DFT-HSE06 predicts that Ge 3d5/2 core electrons in BaAlGeF (space group P4/nmm, #129) has a binding energy relative to the Fermi level of 27.88 eV.
DFT-r2SCAN predicts that Al 2p core electrons in full-Heusler Co2MnAl (reference: aluminium, in space group 225) has a binding energy relative to the Fermi level of 71.25 eV, a XPS binding energy shift of -1.45 eV, an initial-state shift of -1.92 eV and a core-level shift due to final-state effects of 0.47 eV.
DFT-r2SCAN predicts that the Ge 3d core level of SnGe (space group F-43m) (reference: germanium, in space group 227) has a binding energy relative to the Fermi level of 29.14 eV, a XPS binding energy shift of -0.22 eV, an initial-state shift of 0.01 eV and a core-level shift due to final-state effects of -0.24 eV.
r²SCAN+U predicts that V 2p3/2 core electrons in AlV2O4 (space group I41/amd, #141) has a binding energy relative to the Fermi level of 514.66 eV.
DFT-r2SCAN gives the Cu 2p core level of lautite (CuAsS) (space group Pnma) (reference: copper, in space group 225) a binding energy relative to the Fermi level of 933.07 eV, a XPS binding energy shift of 0.37 eV, an initial-state shift of -0.24 eV and a core-level shift due to final-state effects of 0.61 eV.
DFT-r2SCAN gives the Al 2p core level of B20 PtAl (space group P213) (reference: aluminium, in space group 225) a binding energy relative to the Fermi level of 72.91 eV, a XPS binding energy shift of 0.21 eV, an initial-state shift of -0.33 eV and a core-level shift due to final-state effects of 0.54 eV.
DFT-HSE06 gives Y 3d5/2 core electrons in Y2BiO2 (space group I4/mmm, #139) a binding energy relative to the Fermi level of 156.05 eV.
DFT-HSE06 predicts that As 3d5/2 core electrons in AsTe (space group Fm-3m, #225) has a binding energy relative to the Fermi level of 40.60 eV.
DFT-HSE06 predicts that the Mo 3d5/2 core level of MoAlB MAB phase (space group Cmcm) has a binding energy relative to the Fermi level of 226.83 eV.
DFT-r2SCAN gives Sr 3d core electrons in Sr2PtGe3 (space group Fmmm, #69) (reference: strontium, in space group 225) a binding energy relative to the Fermi level of 133.05 eV, a XPS binding energy shift of -1.15 eV, an initial-state shift of -1.48 eV and a core-level shift due to final-state effects of 0.33 eV.
DFT-r2SCAN predicts that Co 2p core electrons in fluorite-type CoSi2 (space group Fm-3m, #225) (reference: CoTe2, in space group 164) has a binding energy relative to the Fermi level of 778.50 eV, a XPS binding energy shift of 0.44 eV, an initial-state shift of 0.29 eV and a core-level shift due to final-state effects of 0.15 eV.
DFT-r2SCAN predicts that Rh 3d core electrons in LaRh4O8 (space group R-3m, #166) (reference: rhodium, in space group 225) has a binding energy relative to the Fermi level of 308.12 eV, a XPS binding energy shift of 0.92 eV, an initial-state shift of 0.15 eV and a core-level shift due to final-state effects of 0.76 eV.